r2SCAN meta-GGA gives an O atom (bonded to 2 Ga and 1 Zn; 2.58 Å from the defect) at an O vacancy holding one H (charge -1; as H on metal; the missing O was bonded to 2 In and 1 Ga; nearest metals Ga at 1.6 Å, In at 2.1 Å, In at 2.7 Å, Ga at 3.5 Å and Ga at 3.6 Å) in amorphous InGaZnO4 cooled from the melt at 270 K/ps (remark: such values missed their lab check; a learned potential made the glass; it may ionize in a larger cell; metals trap two of the electrons, and in HSE06 such forms are almost never as stable as charge +1) a quadrupole coupling C_Q of ¹⁷O of 5.54 MHz and a field-gradient asymmetry η of 0.68.